Computed values

r²SCAN+rVV10 run on Si(100)-(2×1), with one H on each dimer atom, band of the C-C stretch of CH bonded to two C and Ru (mixed with the bend of CH bonded to two C and Ru; the 3rd highest in wavenumber of 3 such; 2 modes per cell) at the reacting site after the step Si-H* + Ru(EtCp)(dmpd) → Si-Ru(EtCp)* + Hdmpd (dmpd = 2,4-dimethylpentadienyl), 1.2 nm² cell (remark: not checked against measurements; the product may have lower forms) finished: infrared intensity (per cell, field normal to the surface) = 1.6 km/mol
DFT (PBEsol) run on (0001)-oriented β-Si₃N₄ with 6.0 NH₂ and 6.0 NH surface species per nm², band of the bend of CH bonded to two C (the 5th highest in wavenumber of 9 such; 2 modes per cell) at the reacting site after the step N-H* + SiPh(OMe)3 → N-SiPh(OMe)2* + MeOH, A_cell = 1.5 nm² (remark: not checked against measurements; the product may have lower forms) finished: infrared intensity (per cell, field normal to the surface) = 11 km/mol